Computed values

Calculations on orthorhombic Ge$_{6}$Nb$_{2}$Ti (No. 21) with PBEsol yield a density of states N(E) averaged over approximately E$_{F}$ ± 0.4 eV of 0.330 states/eV per atom. With HSE06, we obtain for the (11-20) surface of PtCu2 (P-3m1) (8.0 Å film) a work function φ of 4.63 eV. With r2SCAN+D3(BJ), we obtain for the (11$\bar{2}$0) face of rhombohedral CMgTi$_{2}$ (No. 166) (film thickness 7.7 Å) a work function φ of 3.38 eV. Calculations on a 2D sheet of Ni$_{5}$Se$_{2}$Si with HSE06 yield a calculated E$_{gap}$ (HOMO-LUMO) of 0.000 eV.